compound; case; functional; shortest Ti-F distance [Å]; Ti-P distance [Å]
gaseous TiF4(PH3)⁻; doublet, in loosely held pieces, anion of: tetrafluoro(phosphine)titanium; ωB97X-D3(BJ); 1.861; 4.271